DFT results

Task: estimate the r²SCAN+rVV10 result for Cs4Pa3US12 [Im-3m] (at 300 K).
Answer: lattice thermal conductivity 3.3 W/(m K), isotopically pure lattice thermal conductivity 3.3 W/(m K), lattice thermal conductivity in 100 nm grains 2.7 W/(m K), lattice thermal diffusivity 2.4 mm²/s, isochoric heat capacity 1.35 MJ/(m³ K) and heat capacity weighted anharmonic linewidth percent of frequency 3.0

Task: estimate the DFT-r2SCAN result for ordered Mg₀.₂₅Zn₀.₇₅O [Pmn2₁].
Answer: highest phonon frequency 630 cm-1, highest longitudinal phonon frequency at gamma 630 cm-1, mean phonon frequency 340 cm-1, Debye temperature of the mean phonon frequency 651 K, widest phonon gap 72 cm-1 and zero point energy 63.2 meV/atom

Task: estimate the r²SCAN and HSE06 result for MgRhF₆ [P312].
Answer: highest polar longitudinal frequency 684 cm-1

Task: estimate the DFT-r2SCAN result for NbRu₆Al₅ [Immm].
Answer: superconducting temperature at other mu star (0.10) 0.00 K and superconducting temperature at other mu star (0.16) 0.00 K

Q: What does DFT-r2SCAN give for spinel ZnSc₂Se₄ (calculated at 600 K)?
A: The frequency below which heat is carried in 100 nm grains (50%) is 52 cm-1 and the frequency below which heat is carried in 100 nm grains (90%) is 141 cm-1.

Q: What does r²SCAN and r²SCAN+rVV10 give for vacancy-ordered double perovskite Cs₂TiCl₆?
A: The highest polar longitudinal frequency is 376 cm-1.

Task: estimate the r²SCAN + spin-orbit coupling result for free carriers (electrons) in K₃NaP₂O₆F₂ [P3̄m1].
Answer: Seebeck coefficient at 300 K (doping 1e+18 per cm³) -412 μV/K, Seebeck coefficient at 300 K (doping 1e+19 per cm³) -220 μV/K and Seebeck coefficient at 300 K (doping 1e+20 per cm³) -72 μV/K

Task: estimate the HSE06 + spin-orbit coupling result for mobile holes (h⁺) in C₆H₅NO₇PbS [P1̄].
Answer: Seebeck coefficient at 600 K (doping 1e+18 per cm³) 691 μV/K, Seebeck coefficient at 600 K (doping 1e+19 per cm³) 492 μV/K, Seebeck coefficient at 600 K (doping 1e+20 per cm³) 294 μV/K and Seebeck coefficient at 600 K (doping 1e+21 per cm³) 94 μV/K